crystal; symmetry; system; functional; remark; result
amorphous multicomponent oxide with In, Ga and Zn cations in a mole ratio of 2:3:1; -; "O atom (bonded to 1 In and 2 Ga; 2.71 Å from the defect) at interstitial H (charge +1; as a hydroxyl; nearest metals Ga at 2.4 Å, Ga at 2.5 Å, Ga at 2.9 Å, Ga at 2.9 Å and In at 3.4 Å)"; r²SCAN; "such values missed their lab check; a learned potential made the glass"; "C_Q(¹⁷O) 4.78 MHz; EFG tensor asymmetry 0.70"
bare GaN (10-10) substrate; -; intact adsorbed GaMe3, θ = 1.01 nm⁻²; r2SCAN on r2SCAN+rVV10 geometries; at best metastable, as a reacted form is lower; adsorption-induced vacuum level shift ΔE_vac (relative to the surface without adsorbate) 0.17 eV
zinc blende gallium phosphide; F-43m; Hf replacing Ga (Hf_Ga), charge 0, spin 1/2, about D2 symmetry, nucleus: P with 3 Ga at 2.35 to 2.36 Å and 1 Hf at 2.49 Å, 2.49 Å from the atom with the most spin, mean of 4 alike; r2SCAN on HSE06 geometries; -; Voronoi spin population of the atom 0.032 electrons
adsorbate-free monoclinic ZrO2(001); -; "etch step *ZrBr + HBr(g) → *ZrBr-Br + H (on 1 O), where Br is shared with Zr (HBr splitting its H-Br bond; once the site has reacted with 1 HBr), simulation cell of 1.07 nm²"; r2SCAN+rVV10; the surface is metastable, as it has a lower form; "HOMO level of the slab before the etch step (E_vac = 0) -7.57 eV; slab conduction band minimum (CBM) including surface states, relative to vacuum, before reaction -3.65 eV; change in surface-normal dipole per cell with products adsorbed vs. the pre-reaction surface (outward positive) -0.03 e Å"
clean Ni(111); -; ordered monolayer of the carboxylic acid C13H10O2 (R-COOH → RCOO* + ½ H2, R = biphenyl-4-yl), surface density 3.21 molecules per nm², 1 in each cell; rev-vdW-DF2; not checked against measurements; "monolayer formation energy per molecule from the uncoated substrate and the vapor (negative values favorable) -1.39 eV; ΔE_rxn per unit area (vs uncoated surface + gas, negative if exothermic) -4.5 eV/nm²; work function of the bare surface 5.36 eV"
diamond cubic silicon; Fd-3m; complex formed by substitutional Sb and substitutional Zn (Sb_Si–Zn_Si), most favourable atomic arrangement for each defect charge; DD-r2SCAN; -; "relaxation volume ΔV_rel of the 0 charge state 13.1 Å³; biaxial strain coefficient of the defect formation energy ((001) plane, tensile positive), lowest value over all orientations, charge state 0 -125 meV/%; max. slope of formation energy vs. (001) biaxial tensile strain across orientational variants of the defect, charge 0 -91 meV/%; dE_f/dε for uniaxial stress ∥ [110] (ε > 0 in tension, q = 0, min. over orientations) -81 meV/%; highest slope of formation energy vs. tensile strain among defect orientations, uniaxial stress along [110], charge 0 -18 meV/%"
α-alumina; -; complex formed by Ge replacing Al and Hf replacing Al (Ge_Al–Hf_Al), charge -1, spin 1/2, about C3 symmetry, nucleus: Hf with 6 O at 2.00 to 2.17 Å, part of the defect, 2.7 Å from the atom with the most spin; HSE; -; "Voronoi spin population of the atom 0.142 electrons; s-orbital spin population in the atom's PAW sphere 0.003 electrons; p-orbital spin population in the atom's PAW sphere 0.003 electrons; d contribution to the site's PAW-sphere spin magnetisation 0.122 electrons"
MgAl2O4 spinel; Fd-3m; Cd on Al's site; DD-RSH-CAM; -; "nearest-neighbour distance d_NN of Cd (neighbour: O), charge +1 2.10 angstrom; displacement of Cd from the lattice site in charge state +1 0.00 angstrom; nearest-neighbour distance d_NN of Cd (neighbour: O), charge 0 2.11 angstrom; displacement of Cd from the lattice site in charge state 0 0.00 angstrom; nearest-neighbour distance d_NN of Cd (neighbour: O), charge -1 2.19 angstrom; displacement of Cd from the lattice site in charge state -1 0.00 angstrom"
gaseous InMe3(NCMe); -; name: (acetonitrile)trimethylindium; binary-encounter-Bethe (BEB) theory on G0W0 levels//ωB97X-D3(BJ); not checked against measurements; "electron-impact ionization rate constant (Maxwellian EEDF, T_e = 2 eV) 8.5e-16 m³/s; electron-impact ionization rate constant (Maxwellian EEDF, T_e = 3 eV) 5.7e-15 m³/s; electron-impact ionization rate constant (Maxwellian EEDF, T_e = 5 eV) 3.3e-14 m³/s; electron-impact ionization rate constant (Maxwellian EEDF, T_e = 10 eV) 1.6e-13 m³/s"
rock salt magnesium oxide; -; complex formed by Li replacing Mg and N replacing O (Li_Mg–N_O), charge +1, spin 1/2, about C1 symmetry, nucleus: O with 6 Mg at 2.09 to 2.16 Å, 2.77 Å from the atom with the most spin; DD-PBE0 on HSE06 geometries; this charge is never the stable one; "Fermi contact hyperfine coupling a_iso of ¹⁷O -2.27 MHz; anisotropic part b of the ¹⁷O hyperfine interaction (A∥ = a_iso + 2b) -3.24 MHz; Voronoi spin population of the atom 0.016 electrons"
an In vacancy near the interface of Al2O3 on cation-terminated In0.5Ga0.5As(001); -; 9.3 Å into the In0.5Ga0.5As from interface 2, the lower cation-terminated (001) face of In0.5Ga0.5As against Al2O3, at a site bonded to 4 As; HSE; "one site in one model; the defect moves or rebonds away from this site; this method missed its lab check; includes rebonding"; mass-weighted structural difference between the equilibrium geometries in charge states +1 and -2 23.2 amu^½ Å
ZrPtGa; P-62m; -; r²SCAN; "not checked against measurements; the lattice has imaginary phonons at 295 K in one or more functionals"; "Fermi surface area (both spin channels included) 11.0 Å⁻²; average carrier speed at the Fermi level 5.89 ×10⁵ m/s; N(E_F) 0.210 states/(eV atom)"
reaction Ti(CH3CH(CH3)O)4(g) + 5 AlH(CH3)2(g) → TiAl(s) + 4 Al(CH3CH(CH3)O)(CH3)2(g) + 3/2 H2(g) + 2 CH4(g); -; -; ωB97M-V with measured sublimation enthalpies and rev-vdW-DF2's formation energy of the solid; this method missed its lab check; reaction enthalpy ΔH at T = 298 K -4.17 eV
O-precovered Mo(110) (8.0 O per nm²) with adsorbed CH3O; -; in-plane cell area 1.12 nm²; rev-vdW-DF2; -; "net adsorbate charge (Bader partitioning of the electron density) -0.53 e; work function change upon adsorption, ΔΦ -0.50 eV; largest harmonic frequency of the adsorbed species 3043 cm⁻¹"
amorphous In-Ga-Zn oxide (In:Ga:Zn = 4:1:1); -; Ga atom (bonded to 4 O at 1.82 to 1.87 Å) (the 3rd highest in coupling of 3 such), defect-free, quenched sample 5; r²SCAN; "such values missed their lab check; a learned potential made the glass"; "⁷¹Ga quadrupolar coupling constant C_Q -14.8 MHz; EFG tensor asymmetry 0.66"
m-hafnium oxide; -; complex formed by S replacing O and Sc replacing Hf (S_O–Sc_Hf), most favourable atomic arrangement for each defect charge; DD-r2SCAN; not checked against measurements; "lowest principal value of the force dipole tensor at defect charge q = -1, Fermi level at the top of the valence band (positive when it dilates the crystal) -2.0 eV; middle eigenvalue of the elastic dipole tensor, charge state -1, E_F at the valence band maximum (positive for lattice expansion) 11.5 eV; largest principal elastic dipole component, q = -1, Fermi level referenced to and set at the VBM (positive sign for lattice dilation) 22.3 eV"